Calculations on V(P)[0] in In2PSb (space group P-4m2) (32-atom cell, from the pure elements) with PBEsol yield an E_f of 2.1 eV.